DFT results

amorphous InGaZnO4 (cooled at 3 K/ps), In atom (bonded to 5 O at 2.02 to 2.26 Å) (the lower in coupling of 2 such), defect-free, quenched sample 5 by r²SCAN with semicore states (remark: such values missed their lab check, which had only other elements; a learned potential made the glass; the sign means little, as η is near 1) → quadrupole coupling C_Q of ¹¹⁵In -80 MHz